| Crystal | Space group | Case | experiment | Theory | Remark | Calculated smallest direct gap [eV] |
|---|---|---|---|---|---|---|
| ScZn3AlO6 | R3m, rhombohedral | - | - | mTASK | - | 3.653 |
| In5Ga3Se8 | Pm | - | - | GW (G0W0 from PBEsol) | - | 1.556 |
| CdAl4Sb4Te | R3m | - | - | HSE06 | - | 1.859 |
| MgZnSSe | R3m, rhombohedral | ε_biax = +1% in the (10-10) plane | - | HSE06@PBE | - | 2.865 |
| C7H6As2 | P21, monoclinic | lattice parameters set to C7H6P2 values | - | GW (G0W0 from PBEsol) | - | 3.478 |
| TlAt | Fm-3m, cubic | - | - | r²SCAN | - | 2.009 |
| K3NbO8 | I-42m, tetragonal | - | - | r²SCAN | - | 3.436 |
| rhombohedral LaGaO3 | - | applied [0001]–[1-100] shear of +1.8% | unstrained LaGaO3 (orthorhombic perovskite, Pnma): band gap = 4.4 eV | OFR2 | - | 3.923 |
| Mg2CdZnS4 | P3m1, trigonal | - | - | GW (G0W0 from r2SCAN) | - | 3.329 |
| GaAs5Se6Te3 | P3m1 | - | - | CAM-B3LYP | - | 3.492 |
| AgAsF4 | Pmn21, orthorhombic | lattice parameters set to AgSbF4 values | - | HSE06@PBE | - | 3.942 |
| InGa3Tl4Se8 | P3m1 | - | - | r2SCAN+D3(BJ) | doubtful: the gap is so narrow that the bands may be crossed or inverted | 0.154 |
| YTlSe2 | R-3m, rhombohedral | - | - | HSE06 | - | 2.622 |
| BaSrTl2I6 | R3, rhombohedral | uniaxial [0001] strain of +1.5% | - | r²SCAN | - | 3.932 |
| rhombohedral Ba2BiSbO6 | - | - | - | r²SCAN | - | 3.273 |
| In3GaAl2As6 | C222, orthorhombic | - | - | GW (G0W0 from HSE06) | - | 1.369 |